Within RPA, on RPBE's structures, the (001) surface of HfZnGe2 (P4/nmm) is found to have an adsorption energy of CO in the RPA of -0.66 eV.